Computed values

[DFT (r2SCAN)] TiNi7 (Fm-3m), neutral Ti vacancy, 32-atom cell, Ti-rich: defect formation enthalpy ΔH_f = 2.47 eV
[DFT-PBEsol] tetragonal CaZrCu2 (P4/mmm), neutral copper antisite on the zirconium site (Cu_Zr), relative to the pure elements, supercell of 32 atoms: defect formation enthalpy ΔH_f = 0.95 eV
[r²SCAN+D3(BJ)-ATM] cubic LiTcF6 (Fm-3m), neutral fluorine-site vacancy (V_F), relative to the pure elements, supercell of 32 atoms: defect formation enthalpy ΔH_f = 3.91 eV
[DFT (r2SCAN)] Cu2ZnAlTe4 (I-42m), neutral Al vacancy, 32-atom cell, from the pure elements: defect formation enthalpy ΔH_f = 2.94 eV
[DFT (r2SCAN)] tetragonal Ag5ZnIn (P4/mmm), neutral zinc-site vacancy (V_Zn), relative to the pure elements, supercell of 28 atoms: defect formation enthalpy ΔH_f = 0.63 eV
[DFT-PBEsol] HgZn2SeTe2 (I-4m2), neutral Zn vacancy, 30-atom cell, from the pure elements: defect formation enthalpy ΔH_f = 2.04 eV
[MACE-MPA-0 (machine-learned potential)] BaCu2Sb2 (P4/nmm), neutral Ba vacancy, 30-atom cell, from the pure elements: defect formation enthalpy ΔH_f = 3.41 eV
[hybrid DFT (HSE06)] tetragonal Sn4S5 (I4/m), neutral tin-site vacancy (V_Sn), 36-atom simulation cell, S-rich chemical potentials (remark: doubtful: it includes the strain energy of another functional's geometry): defect formation enthalpy ΔH_f = -0.30 eV
[SevenNet-l3i5 (machine-learned potential)] orthorhombic ordered Ba0.75Ca0.25Te (Cmmm), neutral calcium antisite on the barium site (Ca_Ba) (site 2 of 2), relative to the pure elements, supercell of 32 atoms: defect formation enthalpy ΔH_f = 0.33 eV
[PET-OMat-S (machine-learned potential)] Ru2Rh9Pt (P4/mmm), neutral Rh vacancy (site 1 of 4), 48-atom cell, from the pure elements: defect formation enthalpy ΔH_f = 1.71 eV
[PET-OMat-S (machine-learned potential)] cubic CrAsTe (P2_13), neutral tellurium antisite on the arsenic site (Te_As), relative to the pure elements, supercell of 24 atoms: defect formation enthalpy ΔH_f = 0.00 eV
[MACE-MPA-0 (machine-learned potential)] Ca6MgGa (I4/mmm), neutral Ca interstitial, 32-atom cell, from the pure elements (remark: doubtful: a label or description may not fit the structure that was computed): defect formation enthalpy ΔH_f = 0.88 eV